Computed values

Calculations on Ba5CrN5 (space group C2/m) with r²SCAN+rVV10 yield an average volume per atom of 24.4 Å³/atom. Calculations on a (001)-oriented surface of Ag2HgSiSe4 (space group I-42m) (a half-occupied layer of Ag termination above 2 Se, from the bulk band edges) with r²SCAN+rVV10 yield an electron affinity χ of 4.77 eV. With r²SCAN+rVV10, we obtain for BiSnSe (space group R3m) an E_f of -0.23 eV atom⁻¹. Calculations on a S vacancy (V_S) in ordered W0.75Mo0.25S2 (space group P-6m2) (Wyckoff site 2h, x = 1/3, y = 2/3, z = 0.44, optimal growth conditions for forming this defect) with r²SCAN+rVV10 with HSE06 band edges yield a formation energy (E_F = E_g/2) of 1.77 eV. With r²SCAN, we obtain for a (100)-oriented surface of Ni3Pt5 (space group P4/mmm) (a half-occupied layer of Ni2Pt2 termination above NiPt3) a mean tensile surface stress (τ_11 + τ_22)/2 of 3.6 N/m. With r²SCAN, we obtain for a random alloy of Mo3Se3Te (space group R-3) a mean nearest-neighbor Mo–Se bond distance of 2.60 Å and a mean nearest-neighbor Mo–Te bond distance of 2.77 Å. With HSE06, we obtain for F on Te's site in AgCuCdSiTe4 (space group I-4) a charge-state transition level (+/0) referenced to the VBM of 1.15 eV and a charge-state transition level (+/0) under the CBM of 0.01 eV. Calculations on the (001) surface of Cu2ZnSnS4 (space group I-42m) (ending in half a plane of Cu over 2 S, from the bulk band edges) with r²SCAN yield an IP of 4.85 eV. As measured, Cu2ZnSnS4 (I-4) has an ionisation energy of 5.28 eV (single crystal, XPS).